| crystal | space group | theory | polycrystalline shear modulus in the Voigt-Reuss-Hill approximation [GPa] | Young's modulus E in the Hill approximation [GPa] | elastic modulus C11 [GPa] | elastic modulus C12 [GPa] | elastic modulus C13 [GPa] | elastic modulus C33 [GPa] |
|---|---|---|---|---|---|---|---|---|
| tetragonal AgInSnTe4 | I-4 | MACE-MPA-0+D3(BJ) (machine-learned potential) | 11.49 | 30.48 | 35.45 | 25.37 | 25.42 | 39.45 |